Computed values

r2SCAN+rVV10 with HSE06 band edges predicts that the BiCuS2(001)/Nd2O2Te(103) heterojunction (remark: 4f levels left out) has a valence band offset of the film with respect to the substrate of -0.84 eV and a conduction band offset of the film with respect to the substrate of -1.81 eV.

r2SCAN+rVV10 with HSE06 band edges predicts that the NdN(100)/Sr3Sn2O7(100) heterojunction (remark: 4f levels left out) has a valence band offset of the film with respect to the substrate of 2.67 eV and a conduction band offset of the film with respect to the substrate of -0.96 eV.

r2SCAN+rVV10 with HSE06 band edges gives the ZnSiN2(010)/CdP2(100) heterojunction a valence band offset of the film with respect to the substrate of -1.16 eV and a conduction band offset of the film with respect to the substrate of 1.60 eV.

r2SCAN+rVV10 with HSE06 band edges predicts that the La4Ti3O12(10-14)/Si(100) heterojunction has a valence band offset of the film with respect to the substrate of -3.31 eV and a conduction band offset of the film with respect to the substrate of 0.07 eV.